According to PET-OMat-S (machine-learned potential), intermetallic AuCuSn₂ (P3̄m1) has a formation energy of -0.13 eV per atom. According to WC, spinel trinickel tetrasulfide has a density of states within about 0.4 eV of the Fermi level of 0.603 states/eV per atom. According to r²SCAN, a neutral Hf-on-Ti antisite in Hf2Zr2TiN5 (R3m) (40-atom cell) has a density of states within about 0.4 eV of the Fermi level of 0.317 states/eV per atom. At the EAM (force field) level, the intermetallic FePtNi₂ (110) surface (Pmmm) (6.3 Å thick layer) shows a surface energy of 2.19 J/m².